DFT results

Calculations on the (11-20) surface of RuB [P-6m2] (9.9 Å film) with DFT-HSE06 (remark: doubtful: it includes the strain energy of another functional's geometry) yield a surface energy per unit area of 3.17 J/m².
With DFT-HSE06, we obtain for ruthenium on the nickel site (Ru_Ni) in CuAl2-type Ta2Ni (site fraction 1/8) a ΔE_sub of -0.15 eV.
Calculations on iron on the aluminum site (Fe_Al) in chalcopyrite AgAlTe2 (x_Fe = 25%) with DFT-PBEsol (remark: doubtful: the moment doesn't fit the electron count, so bands are partly filled on this k-mesh) yield a net μ_spin per cell of 4.443 μB and a largest local spin magnetic moment μ_spin of 3.231 μB.
With DFT (LDA), we obtain for Sc1 Se1(11-20) surface [P63/mmc] (7.5 Å thick film) (remark: doubtful: it includes the strain energy of another functional's geometry) a surface energy per unit area of 1.14 J/m².
Calculations on manganese on the vanadium site (Mn_V) in B6 Sc1 V2 [P6/mmm] (site fraction 1/12) with DFT-r2SCAN (remark: doubtful: the cells may be in different spin or electronic states, so their differences needn't come from the stated change) yield a lattice constant c of 3.235 Å, a ⟨d_NN⟩ (dopant site, 12-fold coordination) of 2.379 Å and a relative variation of the volume per atom of 1.469 %.
With DFT-HSE06, we obtain for a neutral interstitial carbon atom (C_i) in Cu3 Ga1 Pd4 [I4/mmm] (32-atom supercell) a N(E) within ~0.4 eV of E_F of 0.261 states/eV per atom.
Calculations on aluminum on the germanium site (Al_Ge) (site 6 of 6) in C1 Ge11 [C2] (site fraction 1/22) with DFT (LDA) (remark: doubtful: it includes the strain energy of another functional's geometry) yield a ΔE_sub of -0.23 eV.
With DFT-r2SCAN, we obtain for ordered Si0.5Sn0.5(11-20) surface [P63mc] (film thickness: 8.4 Å, termination: H) a valence band maximum below the vacuum level of 4.91 eV.